dissociation of adsorbed N2 into 2 adsorbed N atoms on Mo(321)
functional: rev-vdW-DF2
remark: this method missed its lab check
activation barrier relative to the adsorbed reactant: 0.22 eV
TS energy vs. gas-phase reactant: -1.69 eV

Ni3Sn (Pmmn), r2SCAN structure, axes a < c < b
functional: r2SCAN with spin–orbit coupling
vF (Fermi-surface average): 4.21 ×10⁵ m/s

PtCu3 (Pm-3m), r2SCAN structure
functional: HSE06 + Boltzmann transport with a constant mean free path
remark: the same calculation in r2SCAN missed its lab check; the mean Hall coefficient's sign depends on the scattering that is assumed
ordinary Hall effect (OHE) coefficient at 295 K (weak field, negative for electrons): 1.18 ×10⁻¹⁰ m³/C

low-density amorphous structure of InGaZnO4 at 5.24 grams per cubic centimetre, O atom (bonded to 1 In and 2 Zn; 3.00 Å from the defect) at an O vacancy (charge +2; the missing O was bonded to 1 In and 2 Ga; nearest metals Ga at 1.9 Å, Ga at 2.0 Å, In at 2.6 Å, In at 3.0 Å and Zn at 3.5 Å)
functional: DFT-r2SCAN
remark: not checked against measurements; a learned potential made the glass; without the cell's charged background, about 0.2 eV higher per unit of positive charge; with the core hole its sign may differ
initial-state ΔBE(O 1s) vs. the O mean in the defect-free film: 0.06 eV
initial-state oxygen 1s core-electron binding energy minus that of the same atom without the defect: 0.28 eV

monoclinic zirconium dioxide (P21/c, monoclinic), substitutional Cl on the O site paired with substitutional F on the O site, lowest-energy configuration for each charge state
functional: DFT-HSE06
remark: the supercell may bias an open shell's anisotropy; not checked against measurements
thermodynamic transition level ε(+1/0) relative to the valence band maximum at a hydrostatic volumetric strain of -1.5%: 4.937 eV
thermodynamic transition level ε(+1/0) relative to the valence band maximum at a hydrostatic volumetric strain of +1.5%: 4.924 eV
thermodynamic transition level ε(+1/0) relative to the valence band maximum under -2% biaxial strain in the (001) plane: 5.035 eV
thermodynamic transition level ε(+1/0) relative to the valence band maximum under +2% biaxial strain in the (001) plane: 4.863 eV
(+1/0) charge transition level above the VBM at -1% strain under uniaxial stress along [100]: 4.934 eV
(+1/0) charge transition level above the VBM at +1% strain under uniaxial stress along [100]: 4.900 eV

the reaction 7 CoSi(s) + Co(Me-amd)2(g) → 4 Co2Si(s) + Si3N4(s) + 7/2 C(s) + 9/2 CH4(g), Me-amd: N,N'-dimethylacetamidinate
functional: optB88-vdW//rev-vdW-DF2
remark: this method missed its lab check, putting depositions too far uphill
ΔE_elec of reaction: -10.14 eV
ΔG_rxn (200 °C, each gas at 1 bar): -11.86 eV
ΔG_rxn (300 °C, each gas at 1 bar): -12.14 eV
ΔG_rxn (400 °C, each gas at 1 bar): -12.42 eV

methylated amorphous SiO2 (a model of SiOCH), with 2.8 Si-CH3 and 1.4 OH per nm², reaction O-H* + Ru(C6H6)(chd) → O-Ru(C6H6)(chd·H)* (Ru(C6H6)(chd) = (benzene)(1,3-cyclohexadiene)ruthenium), 1.45 nm² cell, gas at 10 Pa
functional: transition-state theory on HSE06-D3(BJ)//r2SCAN+rVV10
remark: r2SCAN+rVV10 missed its lab check on sticking probabilities; a lower path may exist; one patch of a glass that a learned potential made; the product can fall back, so it assumes a further step that takes 1 s; the slab may have a lower form
log10 of the net rate per site in s⁻¹ at 150 °C, for this reaction in the absence of competing ones: -8.9
log10 of the net rate per site in s⁻¹ at 250 °C, for this reaction in the absence of competing ones: -10.2
log10 of the net rate per site in s⁻¹ at 350 °C, for this reaction in the absence of competing ones: -11.1
log10 of the net rate per site in s⁻¹ at 450 °C, for this reaction in the absence of competing ones: -11.7

ClF adsorbed on bare Cu(111), coverage 1.14 per nm², reacted: split into F (on Cu) and Cl (on Cu), 1 Cl-F bond opened
functional: vdW-DF2
shortest bond from adsorbate Cl to surface Cu: 2.45 Å

RhSi (Pnma), (010) surface, axes: 5.6 × 3.1 × 6.4 Å
functional: RPBE//rev-vdW-DF2
remark: not checked against measurements
surface energy σ: 1.6 J m-2

amorphous In-Ga-Zn oxide (In:Ga:Zn = 4:1:1), In atom (bonded to 5 O; to 6 O without the defect; 4.00 Å from the defect) at an O vacancy (charge +2; the missing O was bonded to 2 In and 1 Ga; nearest metals In at 2.1 Å, In at 2.2 Å, Ga at 2.2 Å, In at 3.2 Å and In at 3.9 Å)
functional: DFT-r2SCAN
remark: not checked against measurements; a learned potential made the glass; without the cell's charged background, about 0.2 eV higher per unit of positive charge; with the core hole its sign may differ
initial-state ΔBE(In 1s) vs. the In mean in the defect-free film: 0.10 eV
initial-state indium 1s core-electron binding energy minus that of the same atom without the defect: 0.30 eV

CpH adsorbed on Si-terminated HfSi(210) (axes b < c < a)
functional: detailed balance with unit sticking on r2SCAN+rVV10//rev-vdW-DF2
remark: the same calculation in rev-vdW-DF2 missed its lab check on binding energies
log10 of the rate constant for desorption in s⁻¹ at 200 °C: 5.1
log10 of the rate constant for desorption in s⁻¹ at 300 °C: 7.3
log10 of the rate constant for desorption in s⁻¹ at 400 °C: 8.8

Σ7 (111) twist grain boundary in fcc Ag
functional: DFT-r2SCAN
remark: this method missed its lab check
excess energy of the grain boundary per unit area: 0.211 J m-2
areal excess volume: 0.15 Å